Formula	Space group	Theory	Result
Sr4NpN4	C2/m	r²SCAN+rVV10	hole density of states mass 1.3 m_e; effective density of valence states at 300 K 3.9e+19 per cm³; distance to the next valence band of its spin 0.87 eV
C4H12AlLi	P21/c	r²SCAN+rVV10	hole density of states mass 15 m_e; effective density of valence states at 300 K 1.5e+21 per cm³; distance to the next valence band 0.00 eV
Th(C2O4)2·2H2O	C2/c	r²SCAN+rVV10	hole density of states mass 7.3 m_e; effective density of valence states at 300 K 4.9e+20 per cm³; distance to the next valence band 0.00 eV
C6H5Ag2ClO5S	P21/c	r²SCAN+rVV10	hole density of states mass 4.1 m_e; effective density of valence states at 300 K 2.1e+20 per cm³; distance to the next valence band 0.04 eV
AgCdCl6	P-1	r²SCAN+rVV10	hole density of states mass 6.8 m_e; effective density of valence states at 300 K 4.4e+20 per cm³; distance to the next valence band of its spin 0.09 eV
GeAsTe	Pnna	r²SCAN+rVV10	hole density of states mass 4.7 m_e; effective density of valence states at 300 K 2.5e+20 per cm³; distance to the next valence band 0.00 eV
beta-TcCl3	-	r²SCAN+rVV10	hole density of states mass 11 m_e; effective density of valence states at 300 K 9e+20 per cm³; distance to the next valence band of its spin 0.14 eV
Hf3TeBr7	Cm	r²SCAN+rVV10	hole density of states mass 8.7 m_e; effective density of valence states at 300 K 6.4e+20 per cm³; distance to the next valence band of its spin 0.05 eV
C2H6CuISe	P21/c	r²SCAN+rVV10	hole density of states mass 4.3 m_e; effective density of valence states at 300 K 2.3e+20 per cm³; distance to the next valence band 0.00 eV
RbBiCl14	P1	r²SCAN+rVV10	hole density of states mass 9.1 m_e; effective density of valence states at 300 K 6.8e+20 per cm³; distance to the next valence band 0.04 eV
SmPaSe4	C2/m	r²SCAN+rVV10	hole density of states mass 0.70 m_e; effective density of valence states at 300 K 1.5e+19 per cm³; distance to the next valence band 0.69 eV
Mg2BiBr	Cmcm	r²SCAN+rVV10	hole density of states mass 0.81 m_e; effective density of valence states at 300 K 1.8e+19 per cm³; distance to the next valence band 0.52 eV
TiGe2F8	C2/m	r²SCAN+U+rVV10	hole density of states mass 2.8 m_e; effective density of valence states at 300 K 1.2e+20 per cm³; distance to the next valence band 0.55 eV
Sr5CaBr12	C2/m	r²SCAN+rVV10	hole density of states mass 1.3 m_e; effective density of valence states at 300 K 3.9e+19 per cm³; distance to the next valence band 0.37 eV
LaNI	C2/m	r²SCAN+rVV10	hole density of states mass 5.0 m_e; effective density of valence states at 300 K 2.8e+20 per cm³; distance to the next valence band 1.29 eV
C2H5LiS	P21/c	r²SCAN+rVV10	hole density of states mass 10 m_e; effective density of valence states at 300 K 8.4e+20 per cm³; distance to the next valence band 0.00 eV
LiTl2PS4	Fddd	r²SCAN+rVV10	hole density of states mass 2.5 m_e; effective density of valence states at 300 K 9.9e+19 per cm³; distance to the next valence band 0.00 eV
SiSeS	P21/c	r²SCAN+rVV10	hole density of states mass 8.6 m_e; effective density of valence states at 300 K 6.4e+20 per cm³; distance to the next valence band 0.00 eV
KRe2O4F7	P2/c	r²SCAN+rVV10	hole density of states mass 9.2 m_e; effective density of valence states at 300 K 7e+20 per cm³; distance to the next valence band 0.00 eV
CdSb2S3Br2	C2/m	r²SCAN+rVV10	hole density of states mass 3.2 m_e; effective density of valence states at 300 K 1.4e+20 per cm³; distance to the next valence band 0.06 eV
CuAu2InO6	C2/c	r²SCAN+rVV10	hole density of states mass 6.3 m_e; effective density of valence states at 300 K 3.9e+20 per cm³; distance to the next valence band 0.00 eV
HgZr2Br4	C2/m	r²SCAN+rVV10	hole density of states mass 1.6 m_e; effective density of valence states at 300 K 5.2e+19 per cm³; distance to the next valence band 0.30 eV
InAsSe	Pnma	r²SCAN+rVV10	hole density of states mass 1.1 m_e; effective density of valence states at 300 K 2.9e+19 per cm³; distance to the next valence band 0.00 eV
H2TeO4	P21/c	r²SCAN+rVV10	hole density of states mass 2.6 m_e; effective density of valence states at 300 K 1e+20 per cm³; distance to the next valence band 0.44 eV